PBEsol on r2SCAN geometries predicts that Be migration by the vacancy mechanism in Ru (space group P63/mmc) (on Ru's site, paired with a vacancy of Ru) (remark: not checked against measurements) has a 3D migration barrier of 1.70 eV, an energy of the highest solute–vacancy exchange transition state above the lowest-energy solute–vacancy pair of 0.71 eV and a solute–vacancy binding energy (positive = attractive) of 0.19 eV.

RPBE predicts that diffusion of the pair of substitutional Mn and a vacancy on Si sites along the (114)[1-10] symmetric tilt grain boundary in C11b MoSi2 (remark: not checked against measurements; a path might leave an antisite behind) has a migration barrier E$_m$, [22$\bar{1}$] direction of 4.89 eV, a migration barrier along the easiest direction, referenced to bulk of 1.24 eV and a migration barrier in the easiest direction minus the bulk's, plus the segregation energy of -2.39 eV.

optB86b-vdW on r2SCAN geometries predicts that vacancy-mediated potassium diffusion in VN (space group P$\bar{6}$m2, No. 187) (on V's site, paired with a vacancy of V) (remark: not checked against measurements; a structure wasn't relaxed in its final electronic state; activation energies built on it missed their lab check) has an activation energy for migration within the (001) plane of 2.88 eV, an upper bound on the migration barrier for three-dimensional diffusion of 3.03 eV and an energy of the highest solute–vacancy exchange transition state above the lowest-energy solute–vacancy pair of 0.40 eV.

r2SCAN meta-GGA predicts that diffusion of the interstitial H along the (111) twin boundary in MnP-type NiSi (remark: not checked against measurements) has a migration barrier E$_m$, [1$\bar{1}$0] direction of 0.95 eV, an activation energy for in-plane migration normal to [1$\bar{1}$0] of 0.95 eV, a migration barrier along the easiest direction, referenced to bulk of 0.68 eV and a migration barrier in the easiest direction minus the bulk's, plus the segregation energy of -0.13 eV.

RPBE on r2SCAN geometries gives Ge migration by the interstitial mechanism in Ti3SiC2 (space group P63/mmc) (remark: not checked against measurements) an activation energy for migration within the (001) plane of 0.57 eV, an upper bound on the migration barrier for three-dimensional diffusion of 9.17 eV and a highest saddle-point energy along the Ge diffusion path relative to bulk Ge of 1.64 eV.

r2SCAN meta-GGA predicts that Na migration by the vacancy mechanism in CaF2 (space group Fm-3m) (path: the lowest for long-range travel, on Ca's site, paired with a vacancy of Ca, charge -3) (remark: the pair may not be bound; not checked against measurements) has an activation barrier for hopping of 2.01 eV, a migration volume (positive if pressure raises the barrier) of 10.1 Å³, a strain derivative of the migration barrier for biaxial strain in the (001) plane (tensile positive), minimum over orientations of -161 meV/%, a dE_m/dε for in-plane biaxial strain, (001) plane (ε > 0 in tension, max. over orientations) of 3 meV/%, a min. dE_m/dε over orientations (uniaxial stress ∥ [110], tensile ε > 0) of -57 meV/% and a largest (most positive) strain coefficient of the migration energy among orientations, under uniaxial tension along [110] of 59 meV/%.

RPBE gives diffusion of the pair of substitutional Cu and a vacancy on Ta sites along the (10-12) twin boundary in WC-type TaN (remark: not checked against measurements; the defect probably lies lower away from the boundary) a migration barrier E$_m$, [1$\bar{2}$10] direction of 3.26 eV and a migration barrier E$_m$, [10$\bar{1}$$\bar{1}$] direction of 4.31 eV.

RPBE on r2SCAN geometries predicts that vacancy-mediated indium diffusion in RhSi (space group Pnma, No. 62) (on Si's site, paired with a vacancy of Si, axes b < a < c) (remark: not checked against measurements; activation energies built on it missed their lab check) has an activation energy for migration in the [010] direction of 1.26 eV, an upper bound on the migration barrier for three-dimensional diffusion of 2.32 eV and an energy of the highest solute–vacancy exchange transition state above the lowest-energy solute–vacancy pair of 0.57 eV.

HSE06 hybrid DFT gives vacancy-assisted diffusion of substitutional lanthanum on boron sites in c-BN (path: the lowest for long-range travel, charge -3) (remark: not checked against measurements) an activation barrier for hopping of 5.07 eV, a migration volume (positive if pressure raises the barrier) of 0.2 Å³, a strain derivative of the migration barrier for biaxial strain in the (001) plane (tensile positive), minimum over orientations of -141 meV/%, a dE_m/dε for in-plane biaxial strain, (001) plane (ε > 0 in tension, max. over orientations) of 203 meV/%, a min. dE_m/dε over orientations (uniaxial stress ∥ [110], tensile ε > 0) of -160 meV/% and a largest (most positive) strain coefficient of the migration energy among orientations, under uniaxial tension along [110] of 194 meV/%.

r2SCAN meta-GGA gives vacancy-mediated hafnium diffusion in Ta$_2$AlC (space group P6$_3$/mmc, No. 194) (starting from Hf on Al's site and a vacancy of Al, whose lowest pair has Hf moved to Ta's site) (remark: not checked against measurements; activation energies built on it missed their lab check) an activation energy for migration within the (001) plane of 1.48 eV and an energy of the highest solute–vacancy exchange transition state above the lowest-energy solute–vacancy pair of 1.48 eV.

RPBE on r2SCAN geometries predicts that vacancy-mediated beryllium diffusion in TiAl$_3$ (space group I4/mmm, No. 139) (on Al's site, paired with a vacancy of Al) (remark: not checked against measurements; activation energies built on it missed their lab check) has an activation energy for migration within the (001) plane of 1.09 eV, an upper bound on the migration barrier for three-dimensional diffusion of 1.28 eV and an energy of the highest solute–vacancy exchange transition state above the lowest-energy solute–vacancy pair of 1.09 eV.

r2SCAN meta-GGA predicts that Br migration by the interstitial mechanism in rutile SnO2 (space group P42/mnm) (path: the lowest for long-range travel along one line, charge +1) (remark: not checked against measurements) has an activation barrier for hopping of 0.42 eV.

r2SCAN meta-GGA predicts that Ga migration by the vacancy mechanism in ScAl (space group Pm-3m) (starting from Ga on Sc's site and a vacancy of Sc, whose lowest pair has Ga moved to Al's site) (remark: not checked against measurements; the whole cell distorts, so it may depend on the cell's size; an upper bound; activation energies built on it missed their lab check) has a 3D migration barrier of 1.36 eV and an energy of the highest solute–vacancy exchange transition state above the lowest-energy solute–vacancy pair of 1.13 eV.

PBEsol on r2SCAN geometries predicts that vacancy-mediated indium diffusion in NbAl$_3$ (space group I4/mmm, No. 139) (on Al's site, paired with a vacancy of Al) (remark: not checked against measurements; activation energies built on it missed their lab check) has an activation energy for migration within the (001) plane of 0.86 eV, an upper bound on the migration barrier for three-dimensional diffusion of 1.44 eV and an energy of the highest solute–vacancy exchange transition state above the lowest-energy solute–vacancy pair of 0.80 eV.

r2SCAN meta-GGA gives vacancy-mediated iron diffusion in Ni$_2$Al$_3$ (space group P$\bar{3}$m1, No. 164) (on Al's site, paired with a vacancy of Al) (remark: not checked against measurements; activation energies built on it missed their lab check) an activation energy for migration within the (001) plane of 0.98 eV, an upper bound on the migration barrier for three-dimensional diffusion of 1.04 eV and an energy of the highest solute–vacancy exchange transition state above the lowest-energy solute–vacancy pair of 0.98 eV.

GGA-PBEsol predicts that diffusion of the interstitial B along the Σ11 (113)[1-10] symmetric tilt grain boundary in fluorite NiSi2 (remark: not checked against measurements; some host atoms leave their sites in the lowest form) has a migration barrier E$_m$, [33$\bar{2}$] direction of 2.29 eV.